HSE03 gives LaPdPtGe2 in C2, #5 a calculated band gap of 0.00 eV.

r2SCAN meta-GGA gives Al2SSe2 in Cc, #9 (+0.5% axial strain in the [001] direction) a calculated band gap of 3.24 eV.

HSE06 hybrid DFT gives WTi3S4Se4 in R3m, #160 a calculated band gap of 0.00 eV.

DD-r²SCANH gives CsUO3Br in P2_1/m, #11 (+2% axial strain in the [010] direction) a calculated band gap of 4.92 eV.